Relaxed structures from a DFT study of the reaction H2O(g) → OH* + H* (dissociative adsorption) at the two atoms of one dimer (bare C and bare C) on otherwise H-covered diamond(001)-2×1

They can include metastable forms and reference structures, such as a clean host or a free molecule. Learned potentials proposed many of the starting structures, and made any amorphous part.

A slab (C112H32O), relaxed in r2SCAN+rVV10 with the first 48 atoms held:
145
Lattice="10.0618 0 0 0 10.0618 0 0 0 22.5" pbc="T T F"
H 0 2.59 6
H 2.515 2.59 6
H 5.031 2.59 6
H 7.546 2.59 6
H 0 4.957 6
H 2.515 4.957 6
H 5.031 4.957 6
H 7.546 4.957 6
H 0 7.62 6
H 2.515 7.62 6
H 5.031 7.62 6
H 7.546 7.62 6
H 0 9.988 6
H 2.515 9.988 6
H 5.031 9.988 6
H 7.546 9.988 6
C 0 2.973 7.01
C 2.515 2.973 7.01
C 5.031 2.973 7.01
C 7.546 2.973 7.01
C 0 4.573 7.01
C 2.515 4.573 7.01
C 5.031 4.573 7.01
C 7.546 4.573 7.01
C 0 8.004 7.01
C 2.515 8.004 7.01
C 5.031 8.004 7.01
C 7.546 8.004 7.01
C 0 9.604 7.01
C 2.515 9.604 7.01
C 5.031 9.604 7.01
C 7.546 9.604 7.01
C 1.258 0 7.785
C 3.773 0 7.785
C 6.289 0 7.785
C 8.804 0 7.785
C 1.258 2.515 7.785
C 3.773 2.515 7.785
C 6.289 2.515 7.785
C 8.804 2.515 7.785
C 1.258 5.031 7.785
C 3.773 5.031 7.785
C 6.289 5.031 7.785
C 8.804 5.031 7.785
C 1.258 7.546 7.785
C 3.773 7.546 7.785
C 6.289 7.546 7.785
C 8.804 7.546 7.785
C 1.265 1.258 8.624
C 3.764 1.256 8.619
C 6.298 1.256 8.619
C 8.797 1.258 8.624
C 1.265 6.288 8.624
C 3.764 6.291 8.619
C 6.298 6.29 8.619
C 8.797 6.288 8.624
C 1.267 3.773 8.785
C 3.762 3.773 8.783
C 6.3 3.773 8.783
C 8.794 3.773 8.785
C 1.267 8.804 8.783
C 3.763 8.804 8.783
C 6.299 8.804 8.783
C 8.795 8.804 8.783
C 5.03 1.249 9.485
C 0 1.258 9.499
C 0 6.288 9.499
C 5.03 6.298 9.485
C 2.516 1.257 9.601
C 7.546 1.257 9.601
C 0 3.773 9.589
C 5.032 3.773 9.584
C 2.516 6.289 9.601
C 7.546 6.289 9.601
C 0 8.804 9.587
C 5.031 8.804 9.586
C 2.517 3.773 9.693
C 7.545 3.773 9.693
C 2.515 8.804 9.687
C 7.547 8.804 9.687
C 0 0.015 10.394
C 5.031 0.013 10.391
C 0 2.501 10.395
C 5.033 2.478 10.372
C 0 5.046 10.395
C 5.033 5.068 10.372
C 0 7.532 10.394
C 5.031 7.533 10.391
C 2.515 0.012 10.574
C 7.547 0.012 10.574
C 2.513 2.503 10.582
C 7.549 2.503 10.583
C 2.513 5.044 10.582
C 7.549 5.043 10.583
C 2.515 7.534 10.574
C 7.547 7.534 10.574
C 1.168 0.014 11.385
C 3.863 0.012 11.383
C 6.199 0.012 11.382
C 8.893 0.015 11.385
C 1.166 2.501 11.387
C 3.859 2.487 11.397
C 6.201 2.486 11.395
C 8.896 2.502 11.387
C 1.166 5.045 11.387
C 8.896 5.045 11.387
C 3.859 5.06 11.397
C 6.201 5.061 11.395
C 1.168 7.532 11.385
C 3.863 7.534 11.383
C 6.199 7.535 11.382
C 8.893 7.532 11.385
C 4.339 3.773 12.037
C 5.731 3.773 12.062
C 4.224 1.246 12.218
C 5.842 1.245 12.217
C 0.81 1.257 12.21
C 9.249 1.258 12.211
C 0.813 3.773 12.185
C 9.249 3.773 12.188
C 0.81 6.289 12.21
C 4.224 6.301 12.218
C 5.842 6.301 12.217
C 9.249 6.289 12.211
C 0.812 8.804 12.181
C 4.219 8.804 12.178
C 5.844 8.804 12.178
C 9.248 8.804 12.181
H 3.79 1.244 13.221
H 6.278 1.247 13.219
H 1.245 1.258 13.214
H 8.814 1.263 13.215
H 1.242 3.773 13.191
H 8.824 3.773 13.194
H 1.245 6.289 13.214
H 3.791 6.302 13.221
H 6.278 6.299 13.219
H 8.814 6.284 13.215
H 1.236 8.804 13.19
H 3.794 8.804 13.187
H 6.269 8.804 13.186
H 8.825 8.804 13.19
H 6.458 3.792 14.011
O 6.984 3.808 14.831
H 6.323 3.799 15.529
